FeOCl-type HfNCl
functional: r²SCAN+D4
density-of-states mass of the electrons: 1.61 mₑ
electrons' least distance to the next band, among the states near their edge: 0.71 eV
electron mass in the lightest direction: 0.33 mₑ
electrons' distance to the next band at their edge: 0.79 eV
density-of-states mass of the holes: 1.48 mₑ
holes' least distance to the next band, among the states near their edge: 1.06 eV

D019 Rh₃Mo [P6₃/mmc]
functional: DFT-PBEsol
phonon-limited resistivity at 300 K along the best direction: 17.27 μΩ cm
ratio of the highest to the lowest resistivity by direction: 1.04
phonon-limited resistivity at 77 K by Ziman's formula: 2.05 μΩ cm
rise of the phonon-limited resistivity with temperature at 300 K: 0.38 % per K
Drude lifetime of the electrons at 300 K: 11.4 fs
plasma energy in PBEsol: 4.93 eV